[r²SCAN+D4] NaTe (P63/mmc) (remark: doubtful: it includes the strain energy of another functional's geometry): energy of formation = -0.84 eV per atom [lab value: NaTe (phase not stated): formation enthalpy -173.3 kJ/mol]
[LDA] NaBeSb (No. 194): energy of formation = -0.17 eV per atom